Simulation summary

Crystal; Symmetry; System; Theory; CQ(⁷³Ge) [MHz]; N↑ − N↓ in the atom's Voronoi cell [electrons]
rutile GeO₂; P4₂/mnm; complex of an O vacancy and a Ge vacancy, charge -1, spin 1/2, about Cs symmetry, nucleus: Ge with 6 O at 1.78 to 1.95 Å, 3.34 Å from the atom with the most spin, mean of 2 alike; PBEsol on HSE06 geometries; 39.1; -0.001